formula & system & functional & remark & result \\
\hline
C_O near the a-SiO$_2$/a-InGaZnO$_4$ interface & at a depth of 6.7 Å in amorphous InGaZnO$_4$ from interface 2 & r²SCAN & one site in one model; one charge is only metastable; the glass itself may hold the carrier; includes a wider rearrangement of the stack; an unsure charge correction; its depth differs with its charge; the same calculation in HSE06 missed its lab check & transition level above valence band of amorphous InGaZnO4 (+6/+4) 1.59 eV \\
Zn_Al near the a-Al$_2$O$_3$/a-InGaZnO$_4$ interface & interface 2, depth 2.0 Å into a-Al$_2$O$_3$, 4 oxygen neighbors & HISS & one site in one model; involves a charge at which the stack's own anions bond to each other; not converged with the cell's size; the same calculation in HSE06 missed its lab check & transition level above valence band of amorphous InGaZnO4 (+1/-1) 1.51 eV \\